| Crystal | Space group | Case | Method | Substitutional energy [eV] |
|---|---|---|---|---|
| CsYbCl3 | R-3m | Ba substituting for Cs, 1 in 7 | PET-OMat-S (machine-learned potential) | 1.35 |